DFT results

Mg2NiRhSb2 [Ibam] was studied in DFT-r2SCAN, where its mean Bader effective charge QB of Mg equals 1.59 e, its mean Bader effective charge QB of Ni equals -0.50 e, its mean Bader effective charge QB of Rh equals -1.10 e and its mean Bader effective charge QB of Sb equals -0.79 e.

Within DFT-r2SCAN, CmPdCuSi2 [I-4m2] is found to have an average QTAIM charge on Cm of 1.48 e, a mean Bader effective charge QB of Pd of -0.90 e, a mean Bader effective charge QB of Cu of -0.16 e and a mean Bader effective charge QB of Si of -0.21 e.

Within DFT-r2SCAN, VCoRhGe [I-4m2] is found to have a mean Bader effective charge QB of V of 1.14 e, a mean Bader effective charge QB of Co of -0.18 e, a mean Bader effective charge QB of Rh of -0.84 e and a mean Bader effective charge QB of Ge of -0.12 e.

TiNbN2 [P4/mmm] was studied in DFT-r2SCAN, where its mean Bader effective charge QB of Ti equals 1.76 e, its mean Bader effective charge QB of Nb equals 1.94 e and its mean Bader effective charge QB of N equals -1.85 e.

Within r2SCAN+rVV10, SrNiC [P4/nmm] is found to have a mean Bader effective charge QB of Sr of 1.07 e, a mean Bader effective charge QB of Ni of 0.39 e and a mean Bader effective charge QB of C of -1.33 e.

Within r2SCAN+rVV10, BaAgAs2 [Cmcm] is found to have a mean Bader effective charge QB of Ba of 1.33 e, a mean Bader effective charge QB of Ag of -0.06 e and a mean Bader effective charge QB of As of -0.63 e.

ferrous pseudobrookite (FeTi2O5) was studied in r2SCAN+U, where its mean Bader effective charge QB of Fe equals 1.52 e, its mean Bader effective charge QB of Ti equals 2.38 e and its mean Bader effective charge QB of O equals -1.26 e.

C12H9Cl2N3O4 [P-1] was studied in r2SCAN+rVV10, where its mean Bader effective charge QB of C equals 0.54 e, its mean Bader effective charge QB of H equals 0.32 e, its mean Bader effective charge QB of O equals -1.25 e, its mean Bader effective charge QB of N equals -1.32 e and its mean Bader effective charge QB of Cl equals -0.21 e.

V5Ru6Pd [Immm] was studied in DFT-r2SCAN, where its mean Bader effective charge QB of V equals 1.15 e, its mean Bader effective charge QB of Ru equals -0.87 e and its mean Bader effective charge QB of Pd equals -0.58 e.

Mg6ZnFeO8 [Cmmm] was studied in r2SCAN+U, where its mean Bader effective charge QB of Mg equals 1.75 e, its mean Bader effective charge QB of Zn equals 1.30 e, its mean Bader effective charge QB of Fe equals 1.39 e and its mean Bader effective charge QB of O equals -1.65 e.

Within r2SCAN+U+rVV10, TlCo2Br6 [C2/c] is found to have a mean Bader effective charge QB of Tl of 0.89 e, a mean Bader effective charge QB of Co of 1.09 e and a mean Bader effective charge QB of Br of -0.51 e.

Within r2SCAN+rVV10, Ni5SbTe2 [I4/mmm] is found to have a mean Bader effective charge QB of Ni of -0.04 e, a mean Bader effective charge QB of Sb of 0.31 e and a mean Bader effective charge QB of Te of -0.05 e.

Within DFT-r2SCAN, Ca3Pd8Sb [R3m] is found to have a mean Bader effective charge QB of Ca of 1.39 e, a mean Bader effective charge QB of Pd of -0.52 e and a mean Bader effective charge QB of Sb of 0.01 e.

Within DFT-r2SCAN, La2NiAl10 [I4/mmm] is found to have a mean Bader effective charge QB of La of 1.33 e and a mean Bader effective charge QB of Ni of -2.87 e.

Within DFT-r2SCAN, Ti2NbIr [P42/mmc] is found to have a mean Bader effective charge QB of Ti of 1.05 e, a mean Bader effective charge QB of Nb of 0.58 e and a mean Bader effective charge QB of Ir of -2.69 e.

Ba6Te3SeBr2 [C2/m] was studied in r2SCAN+rVV10, where its mean Bader effective charge QB of Ba equals 1.32 e, its mean Bader effective charge QB of Te equals -1.50 e, its mean Bader effective charge QB of Se equals -1.55 e and its mean Bader effective charge QB of Br equals -0.93 e.

ordered VSe1.5S0.5 [Pm] was studied in r2SCAN+rVV10, where its mean Bader effective charge QB of V equals 1.44 e, its mean Bader effective charge QB of Se equals -0.67 e and its mean Bader effective charge QB of S equals -0.88 e.

Within r2SCAN+U, CsPdPuCl6 [P312] is found to have a mean Bader effective charge QB of Cs of 0.91 e, a mean Bader effective charge QB of Pd of 0.88 e, a mean Bader effective charge QB of Pu of 2.08 e and a mean Bader effective charge QB of Cl of -0.64 e.

Within r2SCAN+rVV10, C9H14Cl4 [P-1] is found to have a mean Bader effective charge QB of C of 0.07 e, a mean Bader effective charge QB of H of 0.02 e and a mean Bader effective charge QB of Cl of -0.23 e.

TaPt2Cu2 [C2/m] was studied in DFT-r2SCAN, where its mean Bader effective charge QB of Ta equals 1.66 e, its mean Bader effective charge QB of Pt equals -0.88 e and its mean Bader effective charge QB of Cu equals 0.05 e.

Within DFT-r2SCAN, Rb6PbF12 [R-3] is found to have a mean Bader effective charge QB of Rb of 0.91 e, a mean Bader effective charge QB of Pb of 2.48 e and a mean Bader effective charge QB of F of -0.66 e.

Within DFT-r2SCAN, Ho2Be2GeO7 melilite is found to have a mean Bader effective charge QB of Ho of 2.25 e, a mean Bader effective charge QB of Be of 1.75 e, a mean Bader effective charge QB of Ge of 2.49 e and a mean Bader effective charge QB of O of -1.50 e.

Within r2SCAN+rVV10, CsHgI [P-3m1] is found to have a mean Bader effective charge QB of Cs of 0.81 e, a mean Bader effective charge QB of Hg of -0.06 e and a mean Bader effective charge QB of I of -0.75 e.

Tl2CaPtO6 [P21/c] was studied in DFT-r2SCAN, where its mean Bader effective charge QB of Tl equals 1.50 e, its mean Bader effective charge QB of Ca equals 1.60 e, its mean Bader effective charge QB of Pt equals 1.71 e and its mean Bader effective charge QB of O equals -1.05 e.